Simulation summary

Within DFT-PBEsol, a neutral Zn-on-Pd antisite in PdZnAl4 in R-3m (24-atom cell) is found to have an average outward displacement of the defect's nearest neighbors of 0.036 Å and a max. displacement of host atoms of 0.039 Å.
Within DFT-PBEsol, a Vac(Re)× center (site 3 of 4) in Fe2Re2HfMg in #6 (36-atom simulation cell) is found to have an average outward displacement of the defect's nearest neighbors of -0.005 Å and a max. displacement of host atoms of 0.114 Å.
A Vac(Sb)× center (site 2 of 2) in GeGa2Sb2Te7 in #156 (36-atom simulation cell) was studied in r²SCAN+rVV10, where its average outward displacement of the defect's nearest neighbors equals 0.508 Å and its max. displacement of host atoms equals 1.429 Å.
Within DFT-PBE, a Fe(Ti)× center in FeTiB2 in #31 (32-atom simulation cell) (remark: not the ground state) is found to have an average outward displacement of the defect's nearest neighbors of -0.038 Å and a max. displacement of host atoms of 0.070 Å.
A neutral Si vacancy in MoSiC2 in P-4m2 (32-atom cell) was studied in DFT-PBEsol, where its average outward displacement of the defect's nearest neighbors equals 0.385 Å and its max. displacement of host atoms equals 0.385 Å.
Within DFT-r2SCAN, a Vac(O)× center (site 4 of 4) in ordered HfSn0.5Si0.5O4 in #35 (24-atom simulation cell) is found to have an average outward displacement of the defect's nearest neighbors of -0.056 Å and a max. displacement of host atoms of 0.412 Å.
Within DFT-r2SCAN, a Vac(Hf)× center (site 2 of 2) in ordered Hf0.75Zr0.25O2 in #121 (48-atom simulation cell) is found to have an average outward displacement of the defect's nearest neighbors of 0.038 Å and a max. displacement of host atoms of 0.215 Å.
Within DFT-PBE, an In(Ta)× center in SnInTa6 in #200 (32-atom simulation cell) is found to have an average outward displacement of the defect's nearest neighbors of 0.062 Å and a max. displacement of host atoms of 0.103 Å.
Within DFT-PBEsol, a Vac(C)× center (site 1 of 5) in ZrHfAl4C5 in #160 (33-atom simulation cell) is found to have an average outward displacement of the defect's nearest neighbors of 0.132 Å and a max. displacement of host atoms of 0.155 Å.
A Vac(Mo)× center (site 2 of 2) in ordered W0.5Mo0.5N in #156 (32-atom simulation cell) was studied in DFT-PBE, where its average outward displacement of the defect's nearest neighbors equals -0.024 Å and its max. displacement of host atoms equals 0.147 Å.
Within DFT-PBE, a Vac(Mn)× center in Mn3MgLi2O8 in #166 (28-atom simulation cell) is found to have an average outward displacement of the defect's nearest neighbors of 0.185 Å and a max. displacement of host atoms of 0.277 Å.
Within DFT-PBEsol, a Vac(Ca)× center in CaSeO4 in #180 (36-atom simulation cell) is found to have an average outward displacement of the defect's nearest neighbors of 0.035 Å and a max. displacement of host atoms of 0.782 Å.
A Vac(Ga)× center in GaLiS2 in #160 (28-atom simulation cell) was studied in DFT-PBE, where its average outward displacement of the defect's nearest neighbors equals 0.149 Å and its max. displacement of host atoms equals 0.377 Å.
Within DFT-PBE, a neutral S-on-Se antisite in Tl3AsSe2S in Cm (28-atom cell) is found to have an average outward displacement of the defect's nearest neighbors of -0.088 Å and a max. displacement of host atoms of 0.088 Å.
A neutral Se vacancy (site 1 of 4) in Nb3MoS4Se4 in Pm (24-atom cell) was studied in PBE+D3(BJ), where its average outward displacement of the defect's nearest neighbors equals 0.058 Å and its max. displacement of host atoms equals 0.278 Å.
A Vac(In)× center in InSc2YN4 in #10 (32-atom simulation cell) was studied in DFT-PBEsol, where its average outward displacement of the defect's nearest neighbors equals 0.114 Å and its max. displacement of host atoms equals 0.135 Å.
A Vac(Sn)× center (next to 6 Ca and 3 Cd) in SnCdCa in #157 (27-atom simulation cell) was studied in DFT (LDA), where its average outward displacement of the defect's nearest neighbors equals -0.095 Å and its max. displacement of host atoms equals 0.212 Å.
Within PBE+D3(BJ), a Ga(Se)× center (site 2 of 2) in 3R-GaSe (28-atom simulation cell) is found to have an average outward displacement of the defect's nearest neighbors of 0.116 Å and a max. displacement of host atoms of 0.163 Å.
Within DFT-r2SCAN, a Vac(Th)× center in ThSiS in #139 (30-atom simulation cell) is found to have an average outward displacement of the defect's nearest neighbors of 0.053 Å and a max. displacement of host atoms of 0.139 Å.
Within DFT-PBE, a Vac(S)× center in wurtzite CdS in #186 (-1.6% biaxial strain in the (0001) plane, 36-atom supercell) is found to have an average outward displacement of the defect's nearest neighbors of -0.231 Å and a max. displacement of host atoms of 0.621 Å.
A Ga(Al)× center (site 1 of 2) in ordered Al0.5Ga0.5N in #156 (32-atom simulation cell) was studied in DFT-PBEsol, where its average outward displacement of the defect's nearest neighbors equals 0.043 Å and its max. displacement of host atoms equals 0.053 Å.
Within DFT-PBEsol, a Vac(Nb)× center in C15 Cr2Nb (24-atom simulation cell) is found to have an average outward displacement of the defect's nearest neighbors of -0.038 Å and a max. displacement of host atoms of 0.082 Å.
Within DFT-r2SCAN, a Vac(Al)× center (site 2 of 2) in Al3GaIn2As6 in #12 (36-atom simulation cell) is found to have an average outward displacement of the defect's nearest neighbors of -0.097 Å and a max. displacement of host atoms of 0.776 Å.
Within DFT-PBEsol, a neutral Mg vacancy in MgCd2ZnS4 in P3m1 (32-atom cell) is found to have an average outward displacement of the defect's nearest neighbors of -0.017 Å and a max. displacement of host atoms of 0.088 Å.